Simulation summary

We ran r²SCAN on hexagonal As₂PRu₃Sc₃(101̄0) surface in P6̄2m (terminated by Sc over As) and found that its tensile surface stress averaged over directions is 3.1 N/m.
When tetragonal BiSnZr(100) surface in P4/nmm (terminated by BiSnZr over BiSnZr) is calculated with r²SCAN+rVV10, the tensile surface stress averaged over directions is 1.1 N/m.
When monoclinic OSc₄Zr(301) surface in C2/c (terminated by OSc4Zr over OSc4Zr) is calculated with r²SCAN, the tensile surface stress averaged over directions is 1.7 N/m.
When tetragonal digallium pentatelluride(100) surface in I4/m (terminated by Te over Te and Ga₂Te) is calculated with r²SCAN+rVV10, the tensile surface stress averaged over directions is 0.2 N/m.
When rhombohedral As₂STe₂(101̄7) surface in R3̄m (terminated by Te over As) is calculated with r²SCAN+rVV10, the tensile surface stress averaged over directions is 0.0 N/m.
When the (103) surface of TbPd2Si2 in I4/mmm (ending in Pd over Si) is calculated with r²SCAN, the tensile surface stress averaged over directions is 1.1 N/m.
We ran r²SCAN on NiAs-type BiRh(101̄1) surface (terminated by half a plane of Rh over Bi) and found that its tensile surface stress averaged over directions is 0.4 N/m.
We ran r²SCAN on orthorhombic CoScSi₂(001) surface in Cmcm (terminated by Si over ScCo) and found that its tensile surface stress averaged over directions is 1.0 N/m.
When rhombohedral BEuN₂(112̄0) surface in R3̄c (terminated by N over 2 Eu) is calculated with r²SCAN, the tensile surface stress averaged over directions is 2.8 N/m.
When orthorhombic GeMg₆Sn₂(110) surface in Immm (terminated by 3 Mg over Sn₂Ge) is calculated with r²SCAN, the tensile surface stress averaged over directions is 0.4 N/m.
When monoclinic N₃Zr₄(001) surface in C2/m (terminated by Zr over N, Zr and N) is calculated with r²SCAN, the tensile surface stress averaged over directions is 1.2 N/m.
When the (110) surface of Gd2Cu2In in P4/mbm (ending in half a plane of In over Gd) is calculated with r²SCAN, the tensile surface stress averaged over directions is 0.7 N/m.
When orthorhombic CaMgOS(100) surface in Pca2₁ (terminated by Mg over O) is calculated with r²SCAN, the tensile surface stress averaged over directions is 0.2 N/m.
When cubic Be₁₃Sr(110) surface in Fm3̄c (terminated by Be over 2 Be) is calculated with r²SCAN, the tensile surface stress averaged over directions is 0.5 N/m.
When the (10-10) surface of LaZnSn in P63/mmc (ending in half a plane of La over ZnSn) is calculated with r²SCAN, the tensile surface stress averaged over directions is 0.8 N/m.
When the (201) surface of MnNbS5 in P21/m (ending in half a plane of S over 2 S, half a plane of S and S) is calculated with r²SCAN+rVV10, the tensile surface stress averaged over directions is 0.3 N/m.
We ran r²SCAN on tetragonal CaPt₂Si₂(100) surface in P4/nmm (terminated by CaPt₂Si₂ over CaPt₂Si₂) and found that its tensile surface stress averaged over directions is 1.9 N/m.
We ran r²SCAN on the (100) surface of BaBiBS4 in C2/m (ending in S over Bi) and found that its tensile surface stress averaged over directions is 0.4 N/m.
We ran r²SCAN on gamma-cupric molybdate(011̄) surface (terminated by 3 O over O) and found that its tensile surface stress averaged over directions is 1.6 N/m.
We ran r²SCAN on the (110) surface of AgAuS4 in P2/c (ending in S over S) and found that its tensile surface stress averaged over directions is 0.1 N/m.
When tetragonal protactinium diphosphide(100) surface in P4/nmm (terminated by half a plane of PaP₂ over PaP₂) is calculated with r²SCAN, the tensile surface stress averaged over directions is 0.8 N/m.
We ran r²SCAN on orthorhombic AgSeTl(001) surface in Pnma (terminated by Tl over Se) and found that its tensile surface stress averaged over directions is 0.3 N/m.
We ran r²SCAN on orthorhombic Er₂S₄Sr(100) surface in Pnma (terminated by Sr over S) (remark: 4f levels left out) and found that its tensile surface stress averaged over directions is -0.3 N/m.
We ran r²SCAN+rVV10 on monoclinic Bi₄S₉Sb₂(112̄) surface in C2/c (terminated by 3 S over 3 S and Bi₄Sb₂) and found that its tensile surface stress averaged over directions is 0.1 N/m.